Simulation summary

SbPbAsO6 [P312] was studied in r2SCAN, where its CBM effective mass equals 0.38 m_0.
Within PBEsol, ordered SiSe0.5S1.5 [C2] is found to have a CBM effective mass of 0.48 m_0.
Within r²SCAN+D3(BJ), ordered Sn0.75Ge0.25S1.5Se0.5 [P1] is found to have a CBM effective mass of 0.33 m_0.
Within PBE+D3(BJ), a nanosheet of WTeS [C2/m] (number of layers: 2) is found to have a CBM effective mass of 0.55 m_0.